WNi2Cu (space group P4/mmm) / MACE-MPA-0 (machine-learned potential) / formation energy: 0.0 eV per atom
K3NaN4Cl2 (space group Cm) / LDA / formation energy: -1.0 eV per atom